## clean Ru(0001) vs. amorphous HfO₂ with 6.7 OH/nm², initial uptake of HfI4 after the inhibitor butylphosphonic acid (100 Pa; a layer with a one-molecule gap in each cell wherever it stays), 10 Pa precursor partial pressure
transition-state theory on r²SCAN+rVV10 (no better than guessing on published processes) results
remark: this method missed its lab check on sticking probabilities; first steps on ideal surfaces, not a film's selectivity; one patch of a glass that a learned potential made; this approach missed its lab check on selectivity; uptake on HfO2 may be too high; uptake on Ru(0001) is rough
log10 of the uptake rate on Ru(0001) over that on HfO2 (150 °C): -16.9
log10 of the uptake rate on Ru(0001) over that on HfO2 (250 °C): -14.5